First-principles data

[r2SCAN+rVV10] polar orthorhombic hafnia-structured HfO2(210) covered by NiAl(110): spacing = 1.86 Å
[r2SCAN with HSE06 band edges] CaIn on amorphous ZrO2 (remark: a learned potential made the glass; doubtful): hole barrier = 4.351 eV
[r2SCAN+rVV10] TaO2(100) (P42/mnm) on top of SrO2(001) (I4/mmm): shortest distance across = 2.45 Å, interface dipole = -0.08 eV
[r²SCAN] Ga in place of Ge at the interface of TiGe2(010) on Ge(001), 1.24×10¹⁴ per cm² (remark: the Fermi level reaches a band edge; an idealized interface; this method failed its lab check): shift of the electron barrier (doped less clean) = 0.06 eV
[r2SCAN+rVV10] HfSiO4(110) (I41/amd) on top of TiN(100) (Fm-3m) (remark: this method missed its lab check): static permittivity of the film along the normal = 11.4
[r²SCAN] CrHf on amorphous Al2O3 (remark: a learned potential made the glass; this method failed a lab check: effective work function on HfO₂): effective work function = 3.568 eV
[r2SCAN+rVV10] P21/c HfO2(11-1) on I4/mmm WSi2(001) (remark: this method missed its lab check): static permittivity of the film along the normal = 16.8
[r2SCAN+rVV10] Al(100) (Fm-3m) on top of SiS2(010) (Ibam) (remark: this method failed a lab check: work of separation): work of separation = 0.23 J/m²
[r2SCAN+rVV10] SiTe2(01-11) (P-3m1) on top of CaH2(011) (Pnma): shortest distance across = 1.58 Å, interface dipole = 0.35 eV
[r2SCAN+rVV10] polar orthorhombic hafnia-structured ZrO2(110) covered by Rh(001) (remark: this method failed a lab check: a work of adhesion's change between two substrates): work of separation = 1.85 J/m², work of adhesion (at most twice the metal's surface energy) = 1.85 J/m², contact angle = 113 degrees
[r2SCAN+rVV10] zinc blende-structured BN(110) covered by Ir(001): spacing = 1.87 Å
[r2SCAN with HSE06 band edges] interface between Ta3Au and c-BN(110) (remark: this method failed its lab check): electron barrier = 3.03 eV, hole barrier = 2.75 eV
[dielectric-dependent PBE0] LaO1.29N0.14–InP interface (remark: a learned potential made the glass; this method failed its lab check): calculated insulator gap = 3.918 eV
[HSE06] As in place of Si at the interface of WSi2(110) on Si(001), 1.12×10¹⁴ per cm² (remark: a nearly equal site gives another shift; an idealized interface; the same calculation in r2SCAN failed its lab check): energy relative to the main interface site (in place of Si, in the interior of Si) = 0.85 eV, energy relative to the main interface site (in place of Si, in the third atomic layer of Si) = 0.10 eV, energy relative to the main interface site (in place of Si, in the second atomic layer of Si) = 0.00 eV, energy relative to the main interface site (in place of Si, in the first atomic layer of Si) = 0.14 eV, energy relative to the main interface site (in place of Si, in the interior of WSi2) = 1.42 eV
[r2SCAN+rVV10] P21/m MoTe2(001) on P-6m2 MoP(10-11): work of separation = 1.25 J/m², shortest distance across = 2.67 Å, contact potential = 0.31 eV
[r2SCAN+rVV10] Cu2ZnSnS4(100) (I-4) on top of AlGa3N4(010) (Cm) [wurtzite (11-20)]: work of separation = 1.02 J/m², shortest distance across = 1.79 Å, interface dipole = 0.69 eV